1. RbKIn2PbSn [Imm2]: r2SCAN+rVV10 energy of mixing from Rb2In2PbSn and K2In2PbSn in the P4mm structure 1.778 meV/atom